First-principles data

Compound & Space group & Case & Method & T_ord^MFA (HSE06 total-energy mapping) [K] & Paramagnetic Curie temperature θp by energy-mapping analysis with HSE06 [K] & Magnon bandwidth W from a fit to HSE06 energies of magnetic configurations [meV] \\
\hline
cubic GdRhTe & F-43m, No. 216 & transition: either & HSE06 fit to orders & 23 & 23 & 2 \\